{"compound": "RhPd2Pt8", "space_group": "C2/m", "method": "r²SCAN", "average Bader volume per Rh atom [Å³]": 13.3, "average Bader volume per Pd atom [Å³]": 13.8, "average Bader volume per Pt atom [Å³]": 15.7}
{"compound": "MnZn5", "space_group": "Cmmm", "method": "r²SCAN", "average Bader volume per Mn atom [Å³]": 12.8, "average Bader volume per Zn atom [Å³]": 14.2}
{"compound": "Ca2Zn4AlSi3", "space_group": "P-4m2", "method": "r²SCAN", "average Bader volume per Ca atom [Å³]": 13.8, "average Bader volume per Zn atom [Å³]": 17.6, "average Bader volume per Al atom [Å³]": 13.3, "average Bader volume per Si atom [Å³]": 22.9}
{"compound": "YbMgGa₄", "space_group": "P6̄m2", "method": "r²SCAN", "average Bader volume per Yb atom [Å³]": 16.2, "average Bader volume per Mg atom [Å³]": 6.7, "average Bader volume per Ga atom [Å³]": 22.7}
{"compound": "C24H24Cl6Sb", "space_group": "P-1", "method": "r²SCAN+rVV10", "average Bader volume per C atom [Å³]": 10.0, "average Bader volume per Sb atom [Å³]": 12.1, "average Bader volume per H atom [Å³]": 6.4, "average Bader volume per Cl atom [Å³]": 31.4}
{"compound": "Hf₈Ni₃Ag", "space_group": "P4/mmm", "method": "r²SCAN", "average Bader volume per Hf atom [Å³]": 17.7, "average Bader volume per Ni atom [Å³]": 18.3, "average Bader volume per Ag atom [Å³]": 22.9}
{"compound": "Sc₄Ir₂Cu", "space_group": "R3̄m", "method": "r²SCAN", "average Bader volume per Sc atom [Å³]": 11.4, "average Bader volume per Ir atom [Å³]": 33.6, "average Bader volume per Cu atom [Å³]": 17.7}
{"compound": "SrCaSn", "space_group": "P4/nmm", "method": "r²SCAN", "average Bader volume per Sr atom [Å³]": 25.3, "average Bader volume per Ca atom [Å³]": 16.7, "average Bader volume per Sn atom [Å³]": 66.4}